amorphous Ga-Zn oxide (Ga:Zn = 1:2), O atom (neighbours Ga at 1.87 Å (which has 4 O), Zn at 1.89 Å (4 O), Zn at 2.02 Å (4 O)), defect-free, quenched sample 4, rearranged to a lower form, 1 eV broadening, energy scale calibrated to ZnO's measured peak | r²SCAN with a full core hole (remark: not checked against measurements; a learned potential made the glass) | peak absorption cross section at the oxygen K edge (1st peak out of 3): 1.29 Mb | absolute height of the 2nd of 3 peaks in the oxygen K-edge absorption spectrum: 0.58 Mb | O K-edge absorption cross section at the 3rd of 3 peaks: 0.49 Mb
pristine W(110), ordered monolayer of the carboxylic acid C7H6O2 (R-COOH → RCOO* + ½ H2, R = phenyl), coverage 4.04 molecules nm⁻², 2 per surface cell | rev-vdW-DF2 (remark: this kind of calculation missed its lab check; a carboxylate has bent over, and binds through its carbon too; a ring has leant over, and binds through its carbons) | adlayer thickness from the outermost atom of the uncoated surface to that of the adsorbates, disregarding hydrogen: 5.4 Å
single Mo atom adsorbed on the Pt(111) surface at 1/4 ML S coverage | r²SCAN+rVV10 (remark: it has partly or wholly broken a bond of the surface; the program warned about an electronic state; the added element's arrangement is assumed) | shortest interatomic distance to S at the top of the lowest hopping barrier: 2.13 Å | hTS of the easiest hop (zero at the clean surface's outermost atom): 0.19 Å | Bader partial charge at the lowest-barrier hop's transition state: 1.30 e | abs(μ_spin) on the adatom (Hirshfeld, easiest-hop saddle): 0.00 μ_B
Rh interstitial in a-Al3O3N, charge 0 e, most stable site in each amorphous cell, cell-averaged | PBEsol on r²SCAN geometries (remark: not checked against measurements; a learned potential made the glass) | solution energy referenced to bulk Rh: 3.22 eV | solution energy (atomic Rh reference): -3.45 eV
reaction Ru(EtCp)* + H* → Ru* + EtCpH* on Al/Ru-terminated RuAl(110), EtCpH: 1-ethylcyclopentadiene | optB88-vdW//rev-vdW-DF2 (remark: this method puts whole depositions too far uphill) | reaction energy at infinite separation of the adsorbed species: 1.35 eV
reaction Mo(N(CH3)2)4* → Mo(CH3NCH2)(N(CH3)2)3* + H* on Mo(321) precovered with 6.6 CO per nm², A = 1.67 nm² | harmonic transition-state theory on rev-vdW-DF2 (remark: this method missed its lab check on clean surfaces' barriers; may be too fast, as any rise to the separated fragments isn't counted) | base-10 logarithm of the reaction probability per incident gas molecule at 300 °C, if not blocked by the layer: 0.0
amorphous In-Ga-Zn oxide (In:Ga:Zn = 1:4:1), O atom (bonded to 1 In and 2 Ga; 3.08 Å from the defect) at an O vacancy (charge 0; the missing O was bonded to 1 In and 3 Ga; nearest metals Ga at 1.5 Å, Ga at 2.0 Å, Ga at 2.4 Å, In at 2.5 Å and Ga at 3.2 Å) | LAK on r²SCAN geometries (remark: such values missed their lab check; a learned potential made the glass) | ¹⁷O QCC (C_Q): 5.40 MHz
cubic elemental tantalum (Ta) (#229), random distribution of Sb on the Ta sublattice, N_defects/N_sites = 3.0/100, static ions, directional average | PBEsol + Kubo-Greenwood | residual electrical resistivity: 20.1 uOhm cm | ρ_res/c (c = defect concentration): 6.7 μΩ cm per % of sites
a regular Al-O bond near the interface of amorphous Al2O3 on β-Ga2O3(-201), 1.1 Å into the amorphous Al2O3 from interface 2, total charge 0, reaction: Al-O + H2 → Al-H + H-O | r²SCAN + transition-state theory with a kT/h prefactor (remark: one path at one site in one model; not checked against measurements) | common logarithm of the forward rate coefficient in s⁻¹, with zero-point correction, at 125 °C: -1.9 | common logarithm of the forward rate coefficient in s⁻¹, with zero-point correction, at 400 °C: 4.4
pseudomorphic Si0.5Ge0.5 on Si(001), Si atom (bonded to 3 Si at 2.33 to 2.35 Å and 1 Ge at 2.38 Å; 3.0 Å from the defect's centre; 0.7 Å into the Si0.5Ge0.5 from the interface) at interstitial H (charge +1; at the interface) in a stack | HSE06 ΔSCF (remark: atoms' shifts narrowly missed their lab check; one small model of the interface; the frozen core made Si's shifts 12% too large in test molecules) | Si 2p CLS vs. the mean BE in the defect-free Si0.5Ge0.5 interior: 0.33 eV
F in-diffusion saddle point for the mixed Ni–Si termination of NiSi(111), axes b < a < c, the most weakly bound atom of an adsorbed layer of 10.4 F atoms/nm² (8 per cell), with the others left on the surface, between its most stable site on the surface and that up to 2.15 Å deep | rev-vdW-DF2 (remark: the saddle leads to a state with another adatom moved) | ν⊥(F) (higher of two modes perpendicular to the path, fixed host): 354 cm-1
gaseous BMe2(NSi2H6), name: (disilylamino)dimethylborane | G0W0@ωB97X-D3(BJ)//ωB97X-D3(BJ) (remark: not checked against measurements) | binding energy of occupied level 15, counted from the highest, with levels of like energy grouped: 22.2 eV | binding energy of occupied level 16, counted from the highest, with levels of like energy grouped: 22.9 eV | binding energy of occupied level 17, counted from the highest, with levels of like energy grouped: 26.2 eV
P21/c monoclinic phase of Hf0.5Zr0.5O2 with Sc dopants on 3.12% of cation sites and P co-dopants on 3.12%, stress-free, Hf15Zr15ScPO64 SQS supercell, one configuration | HSE06 on r²SCAN+rVV10 geometries (remark: not checked against measurements) | HOMO energy relative to the polar Pca2_1 phase, anion-aligned: 0.01 eV | CBM position referenced to the CBM of the polar Pca21 phase, using anion alignment: -0.11 eV
wurtzite AlN (P63mc), Ir on Al's site, charge -2, spin 1, about C3v symmetry, nucleus: Al with 4 N at 1.87 to 1.90 Å, 5.16 Å from the atom with the most spin, mean of 6 alike | DD-PBE0 on HSE06 geometries | aluminum-27 nuclear quadrupole coupling eQV_zz/h: 2.23 MHz | Voronoi spin population of the atom: 0.001 electrons
corundum (aluminum(III) oxide), V_O-C_Al associate, total spin moment of 1 μB in the +2 charge state and 0 μB in the +1 charge state | DD-r²SCAN (remark: one charge is never the lowest (negative U); a lower electronic state was found; one vibration describes it poorly; such barriers missed their lab check, and real ones can be far lower) | ΔEb for e⁻ capture (Marcus), initial charge state +2: 0.84 eV | Eb,p (classical, CC diagram, q = +1 before capture): 0.38 eV | hole capture barrier from Marcus theory (initial charge state +1): 0.04 eV
magnesium monoxide (MgO), Cr_Mg, total spin moment of 3 μB in the +1 charge state and 4 μB in the 0 charge state | HSE06 (remark: such energies were too low in their lab check) | Eem^vert (e⁻ capture, initial q = +1): 0.33 eV | Franck-Condon photoionization energy for electron release from charge 0: 3.71 eV | vertical emission energy for radiative hole capture at charge state 0: 2.83 eV | vertical excitation energy from the VBM to the defect level, initial charge state +1: 6.21 eV
monoclinic HfO2(-111) with hydroxyl coverages of 2.3 OH/nm² (terminal) and 2.3 OH/nm² (bridging), reaction O-ZnEt* + H2O → O-Zn(OH)* + C2H6 (co-reactant's ligand exchange; following O-H* + ZnEt2 → O-ZnEt* + C2H6; the grafted Zn is bonded to one O and one OH of the surface), surface supercell of 1.31 nm² | r²SCAN+rVV10 | qB(reacting Zn, TS): 1.24 e | qB(reacting C, TS): -0.38 e | qB(reacting O, TS): -1.24 e | qB(reacting H, TS): 0.43 e
aniline adsorbed on α-cristobalite SiO2(101) with 4.9 Si-H per nm², coverage 0.61 per nm², intact | RPBE-D3//r²SCAN+rVV10 (remark: not checked against measurements) | ΔE_ads (negative means binding): -0.49 eV
perovskite cell of 8 SrTiO3 units with co-substitution of 2 Sr by Ba and 2 Ti by Hf, one quasi-random supercell, relaxed to zero stress, SG Cc | r²SCAN+rVV10 (remark: not checked against measurements) | effective coordination number (ECN) of strontium: 10.7 | largest deviation of Sr from its ideal lattice site: 0.16 Å | mean bond distance around Ti: 1.948 Å | shortest Ti–X bond (X = any bonded atom): 1.842 Å | effective coordination number (ECN) of titanium: 5.5 | largest deviation of Ti from its ideal lattice site: 0.16 Å
rutile tin(IV) oxide (#136), Sb_Sn-Al_Sn associate, charge +1, spin 1/2, about C1 symmetry, nucleus: Sn with 6 O at 2.03 to 2.22 Å, 2.22 Å from the atom with the most spin, the higher in isotropic coupling's size of 2 such | HSE06 (remark: the isotropic part lacks core polarization) | smallest-magnitude ¹¹⁹Sn A-tensor principal component: 99.7 MHz | intermediate-magnitude principal component of the tin-119 hyperfine interaction: 104 MHz | largest-magnitude ¹¹⁹Sn A-tensor principal component: 121 MHz
In-Ga-O in the amorphous phase (In:Ga at. ratio 1:1), In atom (bonded to 6 O at 2.12 to 2.33 Å), pristine structure from quench run 6 | LAK on r²SCAN geometries (remark: such values missed their lab check, which had only other elements; a learned potential made the glass; the sign means little, as η is near 1) | ¹¹⁵In quadrupolar coupling constant C_Q: -151 MHz
gaseous BCl2(O2CH), name: dichloro(formato)borane | binary-encounter-Bethe (BEB) theory on Hartree-Fock orbitals with an ωB97M-V threshold (remark: this method missed its lab check) | peak electron-impact total ionization cross section (TICS): 11.4 Å²
MgCl2 (bulk) (R-3m), etch reaction MgCl2(s) + 2 CNCH3(g) → MgCl2(CNCH3)2(g) | RPBE//r²SCAN+rVV10 (remark: only r2SCAN+rVV10 has a lab check's verdict) | ΔE_rxn per atom removed (overall reaction): 0.02 eV
antiferrodistortive strontium titanium trioxide, Os_Ti, charge +3, spin 1/2, about C1 symmetry, nucleus: O with 1 Os at 1.82 Å, 1 Ti at 2.22 Å and 2 Sr at 2.77 to 2.82 Å, 1.82 Å from the atom with the most spin | r²SCAN on HSE06 geometries (remark: some of the distortion may be the host's own; in a test radical the isotropic part was over 25% off the all-electron value) | ¹⁷O A_iso: 2.43 MHz | anisotropic ¹⁷O hyperfine coupling constant b (A∥ = a + 2b): -2.05 MHz
HMe-amd adsorbed on Al-terminated Ni2Al3(10-11), HMe-amd: N,N'-dimethylacetamidine | rev-vdW-DF2 (remark: this method missed its lab check on binding energies) | harmonic Gibbs free energy of adsorption at 10 Pa and 200 °C: -1.02 eV | harmonic Gibbs free energy of adsorption at 10 Pa and 300 °C: -0.70 eV | harmonic Gibbs free energy of adsorption at 10 Pa and 400 °C: -0.37 eV
Sn at the (20-21)[1-210] symmetric tilt grain boundary in hcp Ru, one solute atom per 0.72 nm² | RPBE (remark: only its sign in r2SCAN was checked against measurements) | ΔW_sep per solute atom (Rice-Wang), solute at the most stable site of either fracture surface, negative for embrittlement: -1.60 eV
amorphous In-Ga oxide (In:Ga = 1:5), O atom (bonded to 3 Ga; 3.39 Å from the defect) at interstitial H (charge -1; as a hydroxyl; nearest metals Ga at 2.5 Å, Ga at 2.5 Å, Ga at 2.6 Å, Ga at 2.6 Å and Ga at 3.0 Å) | HSE06 on r²SCAN geometries (remark: such values missed their lab check; a learned potential made the glass; metals trap two of the electrons, and in HSE06 such forms are almost never as stable as charge +1) | ¹⁷O QCC (C_Q): 6.25 MHz
amorphous In-Ga-Zn oxide (In:Ga:Zn = 1:1:2), O atom (bonded to 1 In, 1 Ga and 1 Zn; 3.00 Å from the defect) at an O vacancy (charge +2; the missing O was bonded to 1 In, 1 Ga and 1 Zn; nearest metals In at 2.2 Å, Ga at 2.3 Å, Zn at 2.4 Å, Zn at 3.2 Å and Zn at 3.3 Å) | r2SCAN (remark: such values missed their lab check; a learned potential made the glass) | ¹⁷O QCC (C_Q): 5.89 MHz | electric field gradient asymmetry parameter: 0.56
the product complex of the gas-phase ligand exchange Cu(dmap)2 + Zn(C2H5)2 → Cu(C2H5)(dmap) + Zn(C2H5)(dmap), doublet; dmap: 1-dimethylamino-2-propoxide | ωB97X-D3(BJ) | integrated spin density on the atoms of reactant 1: 0.77
gas-phase ligand exchange Ta((CH3)3CN)(N(CH3)2)3 + SiH2Cl2 → Ta((CH3)3CN)(N(CH3)2)2Cl + SiH2ClN(CH3)2 | r²SCAN-D4//ωB97X-D3(BJ) (remark: not checked against measurements) | H(TS) − ΣH(isolated starting reactants) at 298 K for step 1 of 2 on the singlet path: -14.5 kJ/mol
HfZrO4 (Pc), interstitial N, net spin 1 μB at charge +4 and 0 μB at charge +3, in a metastable form at charge +3 | DD-r²SCAN (remark: one charge is never the lowest (negative U); an unsure charge correction; such values missed their lab check) | Eem^vert (e⁻ capture, initial q = +4): 3.34 eV
gas-phase reaction between MoO2Cl2 and GeH4 yielding the addition product Mo(GeH3O)(OH)Cl2 | ωB97M-V//ωB97X-D3(BJ) | Eckart tunnelling factor κ for the highest singlet-path TS at 100 °C: 1.7 | Eckart tunnelling factor κ for the highest singlet-path TS at 200 °C: 1.4 | Eckart tunnelling factor κ for the highest singlet-path TS at 300 °C: 1.3 | Eckart tunnelling factor κ for the highest singlet-path TS at 400 °C: 1.2